Calculated properties

Calculations on Zr2RuSi2 [C2/m] with r²SCAN yield a formation energy of -1.0 eV per atom.
With r2SCAN+rVV10, we obtain for orthorhombic Tl2BaTiS4 [Pmn2_1, no. 31] a formation energy of -1.3 eV per atom.
Calculations on triclinic C16H11FeNO5S2 [P-1, no. 2] with r2SCAN+rVV10 yield a formation energy of -0.2 eV per atom.
With r²SCAN, we obtain for tetragonal TaPd5P [P4/mmm, no. 123] a formation energy of -0.5 eV per atom.
With r²SCAN, we obtain for tetragonal FeCoGa2 [I4/mmm, no. 139] a formation energy of -0.1 eV per atom.
Calculations on orthorhombic SrIr2In8 [Pbam, no. 55] with r²SCAN yield a formation energy of -0.4 eV per atom.
With r²SCAN, we obtain for MgNbNi2Sn2 [R3m] a formation energy of -0.3 eV per atom.
Calculations on hexagonal Rb3TcF8 [P6_3mc, no. 186] with r²SCAN yield a formation energy of -2.7 eV per atom.